Calculated properties

low-cristobalite SiO₂(101) with 4.9 Si–CH₃ per square nanometre, etch step (*O)3Si(CH3) + HF(g) + H2O(g) → (*O)3SiF + CH4(g) + H2O(g) (HF replacing CH3, with H2O as the proton's relay), simulation cell of 1.63 nm² / r2SCAN+rVV10 / highest occupied level of the slab (after the step, with any gaseous product gone, relative to vacuum): -7.53 eV / lowest unoccupied level of the slab (after the step, with any gaseous product gone, relative to vacuum): -0.75 eV / change in the cell's outward dipole (after the step, with any gaseous product gone, from the surface before the step): -0.20 e Å